First-principles data

formula  system  functional  remark  core-level Zn 2p binding-energy shift (relative to its element's mean in the defect-free film) [eV]
amorphous Ga-Zn oxide (Ga:Zn = 1:5)  Zn atom (neighbours O at 1.93, 1.95 and 1.97 Å; H at 1.69 Å; nearest metal Zn at 2.63 Å; 1.69 Å from the defect) at interstitial H (charge -1; as H on metal; nearest metals Zn at 1.7 Å, Zn at 2.0 Å, Zn at 2.4 Å, Zn at 2.5 Å and Zn at 2.9 Å)  LAK ΔSCF on r²SCAN geometries  not checked against measurements; a learned potential made the glass; usually not the lowest form at this charge; without the cell's charged background, about 0.2 eV higher per unit of positive charge  -0.21
amorphous gallium zinc oxide with an atomic Ga:Zn ratio of 1:2  Zn atom (with a share of the trapped electrons; neighbours O at 1.89, 2.03 and 2.28 Å; nearest metal Zn at 2.47 Å; 3.88 Å from the defect) at interstitial H (charge -1; as a hydroxyl; nearest metals Zn at 2.4 Å, Zn at 2.4 Å, Zn at 2.7 Å, Zn at 2.9 Å and Ga at 3.3 Å)  r²SCAN ΔSCF  not checked against measurements; a learned potential made the glass; metals trap two of the electrons, and in HSE06 such forms are almost never as stable as charge +1; includes a lasting rearrangement of the glass; without the cell's charged background, about 0.2 eV higher per unit of positive charge  0.09